DFT results

[DFT (r2SCAN)] AlN [P63mc], ordered Y-for-Al substitution (1 per 4 Al sites), wurtzite-type, uncharged Al3YN4 cell in space group P3m1 with full (0001) monolayers of Y, [0001] tensile loading with all other stresses relaxed to zero (remark: not checked against measurements; earlier instabilities weren't tested): ideal tensile strength (first peak of the true stress) = 31.7 GPa, engineering tensile strain at the peak stress = 15 %, change in the ideal tensile strength from the pure host's = -25.8 %
[r2SCAN+rVV10] clean Si(001)-2×1, reaction SiH2Br2(g) → SiH2Br* + Br* (dissociative adsorption; the two halves go to the two atoms of one dimer) at whichever two nearby dimer atoms give the lowest path (bare Si and bare Si), 2.36 nm² cell: length of the new Si-Si bond in the product = 2.34 Å, length of the new Br-Si bond in the product = 2.25 Å
[rev-vdW-DF2] the reaction Cu(iPr-amd)* → Cu(CH3CH(CH3)NC(CH3)NC(CH3)CH3)* + H* on Cu(111), iPr-amd: N,N'-diisopropylacetamidinate (remark: this method missed its lab check): activation barrier from the adsorbed reactant = 0.79 eV, energy of the transition state relative to the gas-phase reactant = -2.15 eV
[optB88-vdW//r2SCAN+rVV10] amorphous Al2O3 with 7.2 OH/nm², full inhibitor layer of 1,2,4-triazole (bound by triazole + OH* → C2H2N3* + H2O), in-plane cell area 1.11 nm², areal density of 2.7 molecules/nm² (remark: r2SCAN+rVV10 missed its lab check on layers' densities and losses; another form might fill its gaps; one patch of a glass that a learned potential made; sensitive to the site; some protons have moved; the slab has a lower form): mean reaction energy per molecule = -0.52 eV, reaction energy of putting back the most weakly held molecule = -0.43 eV
[r2SCAN on HSE06 geometries] anatase O2Ti, Ti vacancy, charge 0, spin 1, about C1 symmetry, nucleus: O with 1 O at 1.21 Å, part of the defect and with the most spin (remark: the state is in doubt; in a test radical the isotropic part was over 25% off the all-electron value): isotropic ¹⁷O hyperfine coupling a = -56.8 MHz, axial ¹⁷O hyperfine coupling b (A∥ = a + 2b) = 47.3 MHz
[ωB97M-V/C-PCM//B3LYP-D4] oxidation of the Si-H bond in the SiGe cluster model SiH(GeH3)2-H by aqueous peracetic acid, one-step oxidation pathway at c_etchant = 1 M, model with 3 additional explicit H₂O (remark: this method missed its lab check; probably too high, as this functional overestimates saddles with a long O-O bond): Gibbs energy of the transition state relative to the separated reactants (Si-O forms, H-O forms, Si-H breaks, O-O breaks and 2 H transfers, 25 °C) = 158.4 kJ/mol
[hybrid DFT (HSE06)] monoclinic O2Zr [P21/c], Hg-on-Zr substitution, most favourable atomic arrangement for each defect charge (remark: not checked against measurements): change in formation energy at a hydrostatic volume change of -1.5% (charge -2, Fermi level at the valence band top) = 184 meV, change in formation energy at a hydrostatic volume change of +1.5% (charge -2, Fermi level at the valence band top) = -174 meV, change in formation energy at -2% biaxial strain in the (001) plane (charge -2, Fermi level at the valence band top) = 527 meV, change in formation energy at +2% biaxial strain in the (001) plane (charge -2, Fermi level at the valence band top) = -458 meV, change in formation energy at -1% strain under uniaxial stress along [100] (charge -2, Fermi level at the valence band top) = 109 meV, change in formation energy at +1% strain under uniaxial stress along [100] (charge -2, Fermi level at the valence band top) = -117 meV
[ωB97M-V//ωB97X-D3(BJ)] the gas-phase dissociative ionization e⁻ + GeFBr3 → GeFBr2 + Br⁺ + 2 e⁻ (remark: not checked against measurements): thermochemical threshold energy at 0 K = 14.78 eV
[ωB97M-V/SMD//B3LYP-D4] third transition state in the aqueous cleavage of the Si-O bond of Si(OH)3-OAl(OH)3⁻ (a cluster model of a silicate of Al) by H3PO4, 3 further explicit waters, etchant at 1 mol/L, associative path; at this point: Si-O breaks: Si-O Wiberg bond order (bond to the leaving group) = 0.28, intrinsic atomic orbital charge on the central Si = 1.89 e, intrinsic atomic orbital charge on the leaving O = -0.91 e
[HSE06 on r2SCAN geometries] low-density a-InGaZnO4 (ρ = 5.24 g/cm³), In atom (with a share of the trapped electrons; neighbours O at 2.07, 2.12 and 2.23 Å; nearest metal Ga at 2.67 Å; 1.41 Å from the defect) at an O vacancy (charge 0; the missing O was bonded to 1 In, 1 Ga and 1 Zn; nearest metals In at 1.4 Å, Ga at 1.4 Å, Zn at 2.6 Å, Zn at 3.4 Å and Zn at 3.5 Å) (remark: such values missed their lab check, which had only other elements; a learned potential made the glass): quadrupole coupling C_Q of ¹¹⁵In = 407 MHz, field-gradient asymmetry η = 0.86
[ωB97M-V//ωB97X-D3(BJ)] gaseous FeI(CO)3, name: tricarbonyliodoiron (remark: a ground state's spin is unsure): Fe 3d share of the orbital emptied by vertical ionization = 76 %, C 2p share of the orbital emptied by vertical ionization = 8 %, I 5p share of the orbital emptied by vertical ionization = 8 %, O 2p share of the orbital emptied by vertical ionization = 7 %, root-mean-square radius of the orbital emptied by vertical ionization = 1.4 Å
[rev-vdW-DF2//r2SCAN+rVV10] bare W(110) slab, reaction [C2H3O2]* + Mo(cht)(CO)3 → [C2H3O2]Mo(cht)(CO)2* + CO (Mo(cht)(CO)3 = tricarbonyl(cycloheptatriene)molybdenum) at a full inhibitor layer of acetic acid (bound by AcOH → C2H3O2* + ½ H2; 7.4 per nm²), slab cell with a surface area of 1.48 nm² (remark: not checked against measurements): reaction energy (from the separated reactants to the adsorbed products) = 1.05 eV, reaction energy (from the separated reactants to the separated products) = 1.20 eV
[transition-state theory on optB88-vdW//r2SCAN+rVV10] bare Ru(0001) slab, reaction C5H7O2* + H2 → Hacac + H* at a full inhibitor layer of acetylacetone (enol) (bound by Hacac → C5H7O2* + ½ H2; 2.5 per nm²), at a gas pressure of 10 Pa, in a 1.57 nm² simulation cell (remark: r2SCAN+rVV10 missed its lab check on layers' densities and losses; the adsorbed molecule has a nearly broken bond; the loss may only thin the layer; with estimated vibrations): log10 of the net rate per site in s⁻¹, ignoring competing reactions (150 °C) = -7.5, log10 of the net rate per site in s⁻¹, ignoring competing reactions (250 °C) = -4.1, log10 of the net rate per site in s⁻¹, ignoring competing reactions (350 °C) = -1.9, log10 of the net rate per site in s⁻¹, ignoring competing reactions (450 °C) = -0.2
[DFT (PBEsol)] uncharged 180° domain wall in an NbOI2-type monolayer of NbOI2, started between two pairs of chains, two walls per 2 cells (remark: not checked against measurements; the wall may be at a saddle, and functionals differ widely): wall energy (negative if stripes are preferred) = -0.03 meV/Å, peak polar displacement between the walls as a share of the uniform layer's = 0.95
[transition-state theory on rev-vdW-DF2//r2SCAN+rVV10] α-cristobalite SiO2(101) with 4.9 single silanols per nm², reaction O-ZrCl3* + H2O → O-ZrCl2(OH)* + HCl (co-reactant's ligand exchange; following O-H* + ZrCl4 → O-ZrCl3* + HCl; the grafted Zr is bonded to one O and one OH of the surface), 1.63 nm² cell (remark: r2SCAN+rVV10 missed its lab check on barriers; the products lie above the transition state): log10 of the rate of crossing the barrier in s⁻¹ (from the gas at 1 Torr, per free site, 200 °C) = 3.0, log10 of the rate of crossing the barrier in s⁻¹ (from the gas at 1 Torr, per free site, 300 °C) = 3.0, log10 of the rate of crossing the barrier in s⁻¹ (from the gas at 1 Torr, per free site, 400 °C) = 3.0, log10 of the rate constant of crossing the barrier in s⁻¹ (from the adsorbed state, 100 °C) = 2.7, log10 of the rate constant of crossing the barrier in s⁻¹ (from the adsorbed state, 200 °C) = 5.0, log10 of the rate constant of crossing the barrier in s⁻¹ (from the adsorbed state, 300 °C) = 6.6
[DFT (r2SCAN)] OZn [P63mc], hexagonal wurtzite, shear plane (10-10), shear direction [0001], cell otherwise free to deform (remark: past the first instability in r2SCAN): stiffness of the softest long-wavelength acoustic wave (at 31.5% shear strain) = -3.9 GPa
[rev-vdW-DF2 on r2SCAN+rVV10 geometries] one Ni atom on free-standing pristine monolayer h-BN, at 2% biaxial tension (remark: the same calculation in r2SCAN+rVV10 missed its lab check): binding energy (at its deepest site, against the free atom, positive if bound) = 1.24 eV, energy relative to the free atom (at the transition state for passing through) = 3.75 eV
[RPBE//rev-vdW-DF2] reaction Mo((CH3)3CN)2(N(CH3)2)2(g) + 4 O2(g) → Mo(s) + 2 CH3C(CH2)CH3(g) + 4 CO2(g) + 7 H2(g) + 2 N2(g) (remark: this method missed its lab check, putting depositions too far uphill): electronic reaction energy = -13.23 eV, reaction free energy with each gas at 1 bar (200 °C) = -20.96 eV, reaction free energy with each gas at 1 bar (300 °C) = -22.26 eV, reaction free energy with each gas at 1 bar (400 °C) = -23.57 eV
[r2SCAN+rVV10] bare Au(111), etch step CHF3(g) → CHF2 (on 1 Au) + F (on 2 Au) (CHF3 breaking its C-F bond), 1.16 nm² cell: zero-point correction to the adsorption energy before reaction = 0 eV, zero-point correction to the reaction energy (from the separated reactants to the product) = -0.07 eV
[rev-vdW-DF2 on r2SCAN+rVV10 geometries] one molecule of NH3 on a freestanding graphene monolayer missing one six-membered ring, with one hydrogen atom on each of the 6 pore-edge atoms (remark: r2SCAN+rVV10 missed its lab check on the few such cases measured): adsorption energy (in its physisorption well, negative if bound) = -0.360 eV
[HSE06 on r2SCAN geometries] amorphous oxide with a metal composition of In:Ga:Zn = 4:1:1, In atom (bonded to 6 O at 2.12 to 2.39 Å), quenched, defect-free, sample ID 4 (remark: such values missed their lab check, which had only other elements; a learned potential made the glass): quadrupole coupling C_Q of ¹¹⁵In = 233 MHz
[rev-vdW-DF2] the reaction Co(Me-amd)2* → Co(CH3NC(CH3)NCH2)(Me-amd)* + H* on Al/Co-terminated CoAl(110), Me-amd: N,N'-dimethylacetamidinate: C-H distance in the transition state (breaking bond) = 1.48 Å, magnitude of the transition state's imaginary frequency (rigid slab) = 830 cm-1, net Bader charge on the adsorbate in the transition state = -1.17 e, zero-point correction to the forward barrier = -0.16 eV
[RPBE on rescaled rev-vdW-DF2 geometries] P in place of one Nb atom in the top plane of the Nb(110) surface (remark: the same calculation in rev-vdW-DF2 missed its lab check on pure metals): substitution energy (P taken from gaseous PH3 minus 3/2 H2, Nb returned to solid Nb) = -1.64 eV, segregation energy (from the like site 4.6 Å deep, negative if this site is favored) = -0.74 eV
[PBE0-D3(BJ)//ωB97X-D3(BJ)] Mo(NH2)2⁺ + NH2⁻ channel in the electron-impact ion-pair dissociation of gas-phase Mo(NH2)3 (remark: not checked against measurements): thermochemical threshold energy at 0 K = 9.80 eV